1. hydroxylated α-Al2O3(0001), with 5.1 terminal OH and 5.1 bridging OH per nm², etch step *Al + *OH + HCl(g) + H2O(g) → *Al-Cl + H2O(g) + H2O(g) (HCl turning OH into H2O, with H2O as the proton's relay), 1.37 nm² cell: r2SCAN+rVV10 (remark: the saddle covers only a later part of the step; so low a frequency is only rough) lower bound on the magnitude of the TS imaginary frequency 46 cm^-1